First-principles data

HfZr, (11-20)-oriented slab, around 10 angstroms thick, outermost hafnium swapped out for aluminum by DFT-PBE -> work function 3.56 eV
Zr2Ni (space group I4/mcm), (101) surface, 8.0 Å film by DFT-PBEsol -> work function 3.59 eV